Simulation summary

At the TM level, SrCoMgGa2 [P4/mmm] shows a reflectance (589 nm) of 50.28 %, a refractive index at a wavelength of 589 nm of 4.064, an optical extinction coefficient at a wavelength of 589 nm of 2.655, a refractive index at a wavelength of 193 nm of 0.953 and an optical extinction coefficient at a wavelength of 193 nm of 2.017.

According to DFT (PBEsol), cubic Cr7 Si1 [Pm-3] has a reflectance (589 nm) of 65.64 %, a refractive index at a wavelength of 589 nm of 4.131, an optical extinction coefficient at a wavelength of 589 nm of 4.666, a refractive index at a wavelength of 193 nm of 1.079 and an optical extinction coefficient at a wavelength of 193 nm of 2.567.

According to MN15-L, monoclinic Bi1 Hg3 I3 [Pm] (ε_[010] = -4.5%, uniaxial) has a reflectance (589 nm) of 30.30 %, a refractive index at a wavelength of 589 nm of 3.203, an optical extinction coefficient at a wavelength of 589 nm of 0.846, a refractive index at a wavelength of 193 nm of 1.612 and an optical extinction coefficient at a wavelength of 193 nm of 1.553.

At the rSCAN level, trigonal Hg6 S1 Te5 [P3m1] shows a reflectance (589 nm) of 33.37 %, a refractive index at a wavelength of 589 nm of 3.489, an optical extinction coefficient at a wavelength of 589 nm of 0.890, a refractive index at a wavelength of 193 nm of 1.501 and an optical extinction coefficient at a wavelength of 193 nm of 1.954.

At the DFT (PBEsol) level, orthorhombic Ga1 Mn1 N1 O1 [Pca21] (at the lattice parameters of ZnGaNO) (remark: doubtful) shows a reflectance (589 nm) of 18.02 % and an optical extinction coefficient at a wavelength of 589 nm of 0.204.

According to r²SCAN+D3(BJ), A7 P [R-3m] (-3% (0001) biaxial strain) has a reflectance (589 nm) of 58.72 %, a refractive index at a wavelength of 589 nm of 4.611, an optical extinction coefficient at a wavelength of 589 nm of 3.632, a refractive index at a wavelength of 193 nm of 1.495 and an optical extinction coefficient at a wavelength of 193 nm of 3.309. Experiment gives unstrained P (white (yellow), I-43m) a refractive index of 2.144.

At the BEEF-vdW level, tetragonal Au5 Ti3 [P4/mmm] shows a reflectance (589 nm) of 48.76 %, a refractive index at a wavelength of 589 nm of 3.072, an optical extinction coefficient at a wavelength of 589 nm of 2.720, a refractive index at a wavelength of 193 nm of 1.068 and an optical extinction coefficient at a wavelength of 193 nm of 2.346.

At the DFT (PBEsol) level, cubic antiperovskite Ca3GeO [Pm-3m] (at 2 GPa) shows a reflectance (589 nm) of 37.49 %, a refractive index at a wavelength of 589 nm of 3.296, an optical extinction coefficient at a wavelength of 589 nm of 1.624, a refractive index at a wavelength of 193 nm of 1.176 and an optical extinction coefficient at a wavelength of 193 nm of 1.446.

According to DFT (PBEsol), monoclinic As2 In2 S1 Se1 Zn2 [Pm] has a reflectance (589 nm) of 33.74 %, a refractive index at a wavelength of 589 nm of 3.668, an optical extinction coefficient at a wavelength of 589 nm of 0.594, a refractive index at a wavelength of 193 nm of 1.595 and an optical extinction coefficient at a wavelength of 193 nm of 2.209.

According to DFT (PBEsol), monoclinic Ag1 O8 W3 [C2/m] has a reflectance (589 nm) of 20.45 %, a refractive index at a wavelength of 589 nm of 1.354, an optical extinction coefficient at a wavelength of 589 nm of 1.125, a refractive index at a wavelength of 193 nm of 1.440 and an optical extinction coefficient at a wavelength of 193 nm of 0.871.

According to DFT (PBEsol), Co4Ru3Al [Cm] has a reflectance (589 nm) of 70.94 %, a refractive index at a wavelength of 589 nm of 3.273, an optical extinction coefficient at a wavelength of 589 nm of 5.176, a refractive index at a wavelength of 193 nm of 1.182 and an optical extinction coefficient at a wavelength of 193 nm of 2.100.

According to LAK, tetragonal In1 Ni2 Ti2 [P4/mbm] has a reflectance (589 nm) of 57.71 %, a refractive index at a wavelength of 589 nm of 3.318, an optical extinction coefficient at a wavelength of 589 nm of 3.569, a refractive index at a wavelength of 193 nm of 1.397 and an optical extinction coefficient at a wavelength of 193 nm of 2.098.

At the r2SCAN meta-GGA level, SrRhHgGa2 [P4/mmm] (on the lattice of SrCoHgGa2) shows a reflectance (589 nm) of 43.28 %, a refractive index at a wavelength of 589 nm of 3.370, an optical extinction coefficient at a wavelength of 589 nm of 2.161, a refractive index at a wavelength of 193 nm of 1.256 and an optical extinction coefficient at a wavelength of 193 nm of 1.818.

At the DFT (PBEsol) level, cubic Bi1 O3 Ru1 [Pm-3m] shows a reflectance (589 nm) of 51.14 %, a refractive index at a wavelength of 589 nm of 1.875, an optical extinction coefficient at a wavelength of 589 nm of 2.661, a refractive index at a wavelength of 193 nm of 1.966 and an optical extinction coefficient at a wavelength of 193 nm of 2.311.

According to r2SCAN meta-GGA, TaP [I41md] (+1.5% biaxial strain in the (100) plane) has a reflectance (589 nm) of 46.65 %, a refractive index at a wavelength of 589 nm of 4.028, a refractive index at a wavelength of 193 nm of 2.466 and an optical extinction coefficient at a wavelength of 193 nm of 2.591.

According to TM, tetragonal Ge2 Pt1 Zr1 [P4/nmm] has a reflectance (589 nm) of 64.36 %, a refractive index at a wavelength of 589 nm of 3.063, an optical extinction coefficient at a wavelength of 589 nm of 4.227, a refractive index at a wavelength of 193 nm of 1.697 and an optical extinction coefficient at a wavelength of 193 nm of 2.324.

According to MS-PBEl, HgO [P63mc] has a reflectance (589 nm) of 23.22 %, a refractive index at a wavelength of 589 nm of 2.406, an optical extinction coefficient at a wavelength of 589 nm of 0.966, a refractive index at a wavelength of 193 nm of 1.710 and an optical extinction coefficient at a wavelength of 193 nm of 0.506. As measured, HgO (montroydite, orthorhombic, Pnma) has a refractive index of 2.5 (at 589 nm, single value).

According to rev-vdW-DF2, orthorhombic Na1 O7 S2 Ta1 [Cmcm] has a reflectance (589 nm) of 12.83 %, a refractive index at a wavelength of 589 nm of 2.116, an optical extinction coefficient at a wavelength of 589 nm of 0.000, a refractive index at a wavelength of 193 nm of 1.824 and an optical extinction coefficient at a wavelength of 193 nm of 0.911.

According to TPSS, tetragonal Nb2 Pt3 Ru1 Si4 [P-4m2] (pressurized to 15 GPa) has a reflectance (589 nm) of 52.63 %, a refractive index at a wavelength of 589 nm of 3.908, an optical extinction coefficient at a wavelength of 589 nm of 2.985, a refractive index at a wavelength of 193 nm of 1.919 and an optical extinction coefficient at a wavelength of 193 nm of 2.114.

At the DFT (PBEsol) level, hexagonal Ag3 Sn1 [P63/mmc] shows a reflectance (589 nm) of 73.94 %, a refractive index at a wavelength of 589 nm of 2.087, an optical extinction coefficient at a wavelength of 589 nm of 4.743 and an optical extinction coefficient at a wavelength of 193 nm of 1.606.

At the DFT (PBEsol) level, triclinic Mg1 O8 P4 [P-1] shows a reflectance (589 nm) of 15.25 %, a refractive index at a wavelength of 589 nm of 2.280, an optical extinction coefficient at a wavelength of 589 nm of 0.054, a refractive index at a wavelength of 193 nm of 1.949 and an optical extinction coefficient at a wavelength of 193 nm of 0.798.

At the SCAN level, monoclinic Pt2 S3 Se5 W2 [Pm] shows a reflectance (589 nm) of 40.90 %, a refractive index at a wavelength of 589 nm of 4.016, an optical extinction coefficient at a wavelength of 589 nm of 1.423, a refractive index at a wavelength of 193 nm of 2.233 and an optical extinction coefficient at a wavelength of 193 nm of 1.914.

According to DFT (PBEsol), hexagonal Ag1 Ni1 S2 [P63/mmc] (+0.75% (0001) biaxial strain) has a reflectance (589 nm) of 51.04 %, a refractive index at a wavelength of 589 nm of 2.777, an optical extinction coefficient at a wavelength of 589 nm of 2.902, a refractive index at a wavelength of 193 nm of 1.532 and an optical extinction coefficient at a wavelength of 193 nm of 0.955.

At the r2SCAN meta-GGA level, In3Ga5P7Sb [Pm] shows a reflectance (589 nm) of 33.96 %, a refractive index at a wavelength of 589 nm of 3.766, an optical extinction coefficient at a wavelength of 589 nm of 0.307, a refractive index at a wavelength of 193 nm of 1.340 and an optical extinction coefficient at a wavelength of 193 nm of 2.581.